First-principles data

formula & symmetry & theory & remark & magnetic energy difference ΔE = E_other − E_FM (lowest-energy other order) [meV per magnetic atom] \\
\hline
CuTa16Mo7O48 & P1 & r²SCAN+U & the magnetic order is undecided & -6 \\